When PtPdHgIn (Pmmm) (at 8 GPa) is calculated with SevenNet-l3i5 (machine-learned potential), the volume is 17.1 Å³/atom. When PbTiGeO5 (C2/c) is calculated with DFT (PBEsol), the CBM effective mass is 1.09 m₀.